- perovskite CaTiO3 with 4 K for Ca and 4 Nb for Ti in 8 formula units, one quasi-random cell, stress-free, space group P1, pseudocubic axes a ≤ b ≤ c: DFT (PBEsol) (remark: not checked against measurements; the perovskite cell's tilts and polarity may come from its cation order) maximum deviation of the cell angles from 90° 0.1 °